DFT results

transition state 2 for aqueous-phase rupture of the Si–O bond by H₂O in a Si(OSiH3)2(OH)-OSiH3 cluster representing SiO2, 3 further explicit waters, in pure water, associative path; at this point: H transfer; ωB97M-V/SMD//B3LYP-D4; WBI(Si–O_leaving): 0.54; IAO charge on the central Si atom: 1.87 e; net atomic charge of the leaving O from IAO population analysis: -1.01 e
the first transition state in the aqueous cleavage of the Si-O bond of Si(OSiH3)(OH)2-OSiH3 (a cluster model of SiO2) by H2PO4⁻, 3 further explicit waters, etchant at 1 mol/L, associative path; at this point: Si-O forms; ωB97M-V/SMD//B3LYP-D4; WBI(Si–O_leaving): 0.64; IAO charge on the central Si atom: 1.87 e; net atomic charge of the leaving O from IAO population analysis: -1.00 e; bond order (Wiberg) of the nascent Si–O bond: 0.28
second transition state in the aqueous cleavage of the Si-O bond of Si(OSiH3)2(OCH3)-OSiH3 (a cluster model of SiO2) by acid hydrolysis with H3O⁺, 3 further explicit waters, etchant at 1 mol/L, associative path; at this point: Si-O breaks; ωB97M-V/SMD//B3LYP-D4; WBI(Si–O_leaving): 0.18; IAO charge on the central Si atom: 1.92 e; net atomic charge of the leaving O from IAO population analysis: -0.86 e
first transition state for hydrolysis of the Si-O bond of the SiO2 cluster model Si(OH)F2-OSiH3 in aqueous solution, 3 further explicit waters, in pure water, associative path; at this point: Si-O forms; ωB97M-V/SMD//B3LYP-D4; WBI(Si–O_leaving): 0.72; IAO charge on the central Si atom: 2.00 e; net atomic charge of the leaving O from IAO population analysis: -1.02 e; bond order (Wiberg) of the nascent Si–O bond: 0.23